DFT results

With GLLB-SC, we obtain for TeAsI [P2_1/m] ((100) plane strained biaxially by -1.2%) a hole conductivity effective mass (directional harmonic mean) of 0.738 m_0.
With r²SCAN, we obtain for AgLa5S8 [I-4] ((100) biaxial strain, ε∥ = +1.6%, ε⊥ = 0) (remark: doubtful) a hole conductivity effective mass (directional harmonic mean) of 1.110 m_0.
Calculations on Cd3GeS3Te [Amm2] ((001) biaxial strain, ε∥ = -4.5%, ε⊥ = 0) with r²SCAN yield a hole conductivity effective mass (directional harmonic mean) of 0.488 m_0 and an avg. in-plane stress (+ = tension) of -5.695 GPa.
With TASK, we obtain for yttrium orthoarsenate [P2_1/c] a hole conductivity effective mass (directional harmonic mean) of 1.389 m_0.